DFT results

r2SCAN meta-GGA run on diffusion of the interstitial N along the Σ11 (113)[1-10] symmetric tilt grain boundary in L12 Al3Sc (remark: not checked against measurements) finished: energy change on moving the defect from bulk Al3Sc to the boundary (negative if energetically favourable) = -0.69 eV
DFT (PBEsol) run on diffusion of the pair of substitutional Mo and a vacancy on Al sites along the coincidence interface of Al3Sc(111) with O-terminated α-quartz SiO2(0001), matched at 3:4 surface cells, rotated by 30°, SiO2 strained by 1.7% and 1.7% (remark: the same calculation in r2SCAN missed its lab check; an idealized interface; a lower structure may exist) finished: energy change on moving the defect from bulk Al3Sc to the boundary (negative if energetically favourable) = -2.01 eV